Calculated properties

Formula	System	Functional	Remark	Maxwellian EII rate coefficient at kT_e = 2 eV [m³/s]	Maxwellian EII rate coefficient at kT_e = 3 eV [m³/s]	Maxwellian EII rate coefficient at kT_e = 5 eV [m³/s]	Maxwellian EII rate coefficient at kT_e = 10 eV [m³/s]
gaseous Pt(CO)	name: carbonylplatinum	binary-encounter-Bethe (BEB) theory on G0W0 levels//ωB97X-D3(BJ)	not checked against measurements	5.9e-16	3.8e-15	2e-14	8.6e-14
gaseous FCN	name: cyanogen fluoride	binary-encounter-Bethe (BEB) theory on G0W0 levels//ωB97X-D3(BJ)	not checked against measurements	2.3e-17	3.1e-16	2.9e-15	2e-14